DFT results

When a pair of neutral P and Zr atoms in vacuum (most stable electronic state found, E = 0 for the dissociated atoms) is calculated with scalar-relativistic LDA (remark: not checked against measurements), the interatomic potential at 1.8 Å is -2.695 eV and the interatomic potential at 2 Å is -5.063 eV.

When a pair of neutral Mg and Cs atoms in vacuum (most stable electronic state found, E = 0 for the dissociated atoms) is calculated with scalar-relativistic LDA (remark: not checked against measurements), the interatomic potential at 3 Å is 0.449 eV, the interatomic potential at 3.25 Å is 0.101 eV, the interatomic potential at 3.5 Å is -0.091 eV and the interatomic potential at 3.75 Å is -0.184 eV.

We ran scalar-relativistic Hartree-Fock on an isolated pair of neutral Al and Ni atoms (lowest electronic state found, relative to the separate atoms) (remark: not checked against measurements) and found that its interatomic potential at 0.2 Å is 6967.1 eV, its interatomic potential at 0.25 Å is 4446.5 eV, its interatomic potential at 0.3 Å is 2903.9 eV, its interatomic potential at 0.35 Å is 1959.0 eV, its interatomic potential at 0.4 Å is 1370.4 eV and its interatomic potential at 0.45 Å is 984.6 eV.

When an isolated pair of neutral Ti and Pd atoms (lowest electronic state found, relative to the separate atoms) is calculated with scalar-relativistic ωB97M-V (remark: not checked against measurements), the interatomic potential at 0.25 Å is 10386.0 eV, the interatomic potential at 0.3 Å is 6839.0 eV, the interatomic potential at 0.35 Å is 4584.7 eV, the interatomic potential at 0.4 Å is 3205.0 eV, the interatomic potential at 0.45 Å is 2309.4 eV and the interatomic potential at 0.5 Å is 1704.8 eV.